hybrid DFT (HSE06) gives rhombohedral BaPdCuGa (space group #160) (+1.5% biaxial strain in the (0001) plane) a density of states within about 0.2 eV of the Fermi level of 0.508 states/eV per atom, a mean Fermi velocity of 6.051 10⁵ m/s, an energy relative to the unstrained cell of 5.161 meV/atom and a mean in-plane stress, positive in tension of 2.311 GPa.

AM05 predicts that monoclinic CdHgZn2S4 (space group #8) has an electron effective mass of 0.12 m_e.

r²SCAN+D3(BJ) gives rhombohedral Lu4SiGe3O14 (space group #166) an electron effective mass of 0.36 m_e.

DFT (r2SCAN) gives Ga3Al2N3As2 (space group R3m) a lowest optical phonon at the zone centre (negative if imaginary) of 52.78 cm⁻¹.

hybrid DFT (HSE06) predicts that InBiO2 (space group C2/m) has a formation energy of -1.17 eV/atom.

DFT (r2SCAN) predicts that orthorhombic BaSrZnAs2 (space group #36) (remark: without LO-TO splitting) has a highest zone-center phonon of 187 cm-1.

hybrid DFT (HSE06) gives cubic Pd6HfSn (space group #225) a calculated band gap of 0.00 eV.

hybrid DFT (HSE06) predicts that rhombohedral thorium nitride fluoride (ThNF) (space group #166) has a lowest optical phonon at the zone centre (negative if imaginary) of 100.5 cm⁻¹.

DFT-PBEsol gives cubic Rb2NaAlF6 (space group #225) (on the lattice of K2NaAlF6) a calculated smallest direct gap of 7.425 eV.

DFT-PBEsol gives monoclinic La4S2TeSeH4 (space group #12) (+0.8% biaxial strain in the (001) plane) a lowest optical phonon at the zone centre (negative if imaginary) of 81.58 cm⁻¹, a mean electronic relative permittivity of 8.507 and a long-wavelength refractive index (mean over directions) of 2.917.

DFT-PBEsol predicts that Al2B3N5 (space group I-4m2) has a lowest optical phonon at the zone centre (negative if imaginary) of 206.0 cm⁻¹, a mean electronic relative permittivity of 4.813, a long-wavelength refractive index (mean over directions) of 2.194 and a birefringence (extraordinary less ordinary index) of -0.015.

SevenNet-0 (machine-learned potential) predicts that rhombohedral Mg4PdAg2 (space group #166) has a shear modulus (Hill average) of 17.81 GPa, a Young's modulus (Hill average) of 48.06 GPa, an elastic constant C11 of 85.15 GPa, an elastic constant C12 of 48.47 GPa, an elastic constant C13 of 33.02 GPa and an elastic constant C33 of 80.38 GPa.

MACE-MPA-0 (machine-learned potential) gives PdNi2Tl (space group P4/mmm) a formation energy of 0.10 eV/atom.

PET-OMAD-S (machine-learned potential) predicts that rhombohedral Na2CaGeCl6 (space group #146) has a lowest optical phonon at the zone centre (negative if imaginary) of 74.53 cm⁻¹.

DD-r²SCANH gives monoclinic SrPbCdO2Cl2 (space group #8) a calculated band gap of 5.03 eV.

evGW0@r²SCAN gives SnGe3Se8 (space group P-4) a calculated smallest direct gap of 2.607 eV.